First-principles data

| compound | system | functional | remark | ⁷¹Ga quadrupolar coupling constant C_Q [MHz] | electric field gradient asymmetry parameter |
|---|---|---|---|---|---|
| amorphous form of InGaZnO4 | Ga atom (with a share of the trapped electrons; neighbours O at 1.93, 1.94 and 2.00 Å; nearest metal In at 2.63 Å; 1.86 Å from the defect) at an O vacancy (charge 0; the missing O was bonded to 1 In and 2 Ga; nearest metals Ga at 1.9 Å, In at 2.2 Å, Ga at 3.0 Å, In at 3.0 Å and Zn at 3.5 Å) | LAK on r²SCAN geometries | such values missed their lab check; a learned potential made the glass; includes a lasting rearrangement of the glass; the sign means little, as η is near 1 | 19.7 | 0.93 |